Simulation summary

CuAl3 [C2/m]
functional: PBEsol
electronic DOS in a window of about ±0.4 eV centered on the Fermi energy: 0.350 states/eV per atom

TiWAl6 [No. 12], Ge dopant on an Al site (Ge(Al)) (next to 8 Al, 1 Ti and 3 W), 1 in 18
functional: PET-OMat-S (machine-learned potential)
energy of substitution: 0.8 eV

orthorhombic NiGe [Pnma], (100) surface, 7.9 Å film
functional: LDA
γ_surf: 2.2 J m-2

Ti3Co3Si2Ge [No. 174]
functional: r2SCAN
remark: doubtful: it includes the strain energy of another functional's geometry
ΔHf: -0.7 eV per atom